Simulation summary

With PBEsol, we obtain for Cs4Sn3PbBr12 [I4/m] a volume of 38.2 Å³/atom.

With MACE-MPA-0+D3(BJ) (machine-learned potential), we obtain for MgZnGeSiAs4 [I-4] a volume of 23.0 Å³/atom.

With r2SCAN, we obtain for Ti2V3Cu [R-3m] a volume of 14.3 Å³/atom.

With PBEsol, we obtain for Ti6Fe4AlIn [I4/mmm] a volume of 14.1 Å³/atom.

With MACE-MPA-0 (machine-learned potential), we obtain for NaZn4P3 [C2/m] a volume of 19.0 Å³/atom.

With PBEsol, we obtain for LaPtRhGe2 [P4/nmm] a volume of 18.6 Å³/atom.

Calculations on Mo2PtPd6 [C2/m] with PET-OMat-S (machine-learned potential) yield a volume of 15.3 Å³/atom.

Calculations on Hf4TaNb2C7 [Cm] with r2SCAN yield a volume of 11.9 Å³/atom.

With PBEsol, we obtain for CaCuIn [P-62m] a volume of 21.4 Å³/atom.

Calculations on VIrAl2 [Fm-3m] with PBEsol yield a volume of 13.8 Å³/atom.

With HSE06, we obtain for Cs5F4Cl [C2/m] a volume of 31.0 Å³/atom.

With PET-MAD-S 1.6 (machine-learned potential), we obtain for InAuAs2 [P-1] (remark: doubtful: it relaxed to a cell whose proportions differ from the given one's by over 8%) a volume of 22.6 Å³/atom.